Simulation summary

1. β-trisilicon tetranitride in P6_3/m, oxygen-oxygen pair (O_{i}–O_{i}), charge 0, C1 symmetry, local vibrational mode: the highest of 2 found about its light atoms, mainly a stretch of N-N: RPBE at r²SCAN's lattice (remark: further local modes may be missing) harmonic vibrational wavenumber 1539 cm⁻¹
2. hydroxylated α-Al2O3(0001), with 15.3 bridging OH per nm², band of the bend of OH bonded to two Al (the 3rd highest in wavenumber of 3 such; one mode per cell) at the reacting site before the step O-H* + HfCl4 → O-HfCl3* + HCl, 1.4 nm² cell: r²SCAN+rVV10 (remark: such values missed their lab check in r2SCAN+rVV10; less sure, as it couples to atoms that were held) ω_harm 763 cm⁻¹, harmonic freq. (deuterated, H → D) 607 cm⁻¹
3. α-cristobalite SiO2(101) slab bearing 4.9 single silanols (≡Si-OH) per square nanometer of surface, band of the O-H stretch of hydrogen-bonded OH bonded to Si (the lower in wavenumber of 2 such; one mode per cell) at the reacting site after the step O-SiH3* + H2O → O-SiH2(OH)* + H2 (earlier: SiH3(NiPr2) binds at O-H and loses NiPr2 as HNiPr2), 1.6 nm² per periodic cell: DFT (PBEsol) (remark: such values missed their lab check in r2SCAN+rVV10; the product may have lower forms) ω_harm 3160 cm⁻¹
4. Cl-covered Si(001)-2×1, band of the Ge-Cl stretch of Cl bonded to Ge (one mode per cell) at the reacting site before the step SiCl2(g) + Cl* → SiCl3* (at a surface Ge atom next to Ge), 2.4 nm² cell: r²SCAN+rVV10 ω_harm 405 cm⁻¹
5. HfO2(-111) (monoclinic, hydroxylated, terminal OH 2.3/nm², bridging OH 2.3/nm²), band of the symmetric Hf-O stretch of OH bonded to two Hf (mixed with the symmetric Hf-O stretch of O bonded to two Hf; skeletal bend at Hf bonded to two Cl and three O; one mode per cell) at the reacting site before the step (O)2HfCl2* + H2O → (O)2HfCl(OH)* + HCl (earlier: HfCl4 binds at O-H and loses Cl as HCl, then the grafted group loses Cl as HCl to another O-H), 1.3 nm² per periodic cell: r²SCAN+rVV10 (remark: such values missed their lab check in r2SCAN+rVV10; less sure, as it couples to atoms that were held) ω_harm 475 cm⁻¹, harmonic freq. (deuterated, H → D) 470 cm⁻¹
6. 4H-SiC in P63mc, B on Si's site next to a vacancy of C, 4H polytype, charge -1, C1 symmetry, local vibrational mode: the highest of 2, mostly of atoms other than the defect's B, in a phonon gap: HSE06 at r²SCAN's lattice (remark: its lab check passed, but had no case like this) harmonic vibrational wavenumber 712 cm⁻¹